Calculated properties

## BaCaMg4As4 (space group P2/m, no. 10), -2.4% biaxial strain in the (001) plane, other dimensions held
PBEsol results
lowest optical phonon frequency at Γ (imaginary shown as negative): 90.48 1/cm

## hcp Li, +1.2% biaxial strain in the (11-20) plane
MEAM (force field) results
lowest optical phonon frequency at Γ (imaginary shown as negative): 118.4 1/cm

## gamma-GaSe, +2% biaxial strain in the (0001) plane, other dimensions held
SevenNet-0+D3(BJ) (machine-learned potential) results
lowest optical phonon frequency at Γ (imaginary shown as negative): 42.70 1/cm

## trigonal BaSi2 (space group P-3m1)
PBEsol results
lowest optical phonon frequency at Γ (imaginary shown as negative): 143.8 1/cm